DFT results

At the r2SCAN level, TaNi2Al [Fm-3m] shows an E_form of -0.47 eV per atom. At the PET-OMat-S (machine-learned potential) level, AlB2-type HfB₂ shows an E_form of -1.00 eV per atom. When HfB2 (P6/mmm) is measured, the formation enthalpy is -80 kcal/mol (298 K). According to r2SCAN, Y₄PdAuPb₂ [P1̄] (2 + 2 superlattice) has an E_form of -0.84 eV per atom. According to HSE06, LiPdCu₆ [P4/mmm] (1 + 1 superlattice) has an E_form of -0.10 eV per atom.